Computed values

Q: What does PBEsol+D3 give for a sheet of orthorhombic Sb2Se3 (Pnma) (2 layers)?
A: The hole mass (harmonic mean over directions) is 0.589 m_e.

Q: What does GLLB-SC give for ordered BiSbSe<sub>0.5</sub>Te<sub>2.5</sub> (Pm, monoclinic)?
A: The hole mass (harmonic mean over directions) is 0.087 m_e.